Calculations on Sr5ZnGa4 in P4/mmm, No. 123 with DFT (r2SCAN) yield a strontium 4d density of states at the Fermi energy per eV per strontium atom of 0.44, a zinc 3d density of states at the Fermi energy per eV per zinc atom of 0.004, a gallium 4s density of states at the Fermi energy per eV per gallium atom of 0.039 and a gallium 4p density of states at the Fermi energy per eV per gallium atom of 0.64.

Calculations on La3YGe2 in Immm, No. 71 with DFT (r2SCAN) yield a volume per atom of 29.6 Å³ per atom.

Calculations on AgGa6 in P4/mmm, No. 123 with DFT (r2SCAN) yield an ω_p of 8.35 eV, a √⟨v_F²⟩ of 12.2 ×10⁵ m/s, a product of resistivity and mean free path of 9.07 ×10⁻¹⁶ Ω m², a minimum plasma energy ħω_p of 7.44 eV, a highest plasma frequency ω_p in any direction of 8.77 eV and an electrical resistivity times electron mean free path (ρ·λ) for transport along the best axis of 8.31 ×10⁻¹⁶ Ω m².

With r2SCAN+rVV10, we obtain for Cs8Au3HBr4 in R-3m, No. 166 a calculated bandgap energy of 2.46 eV.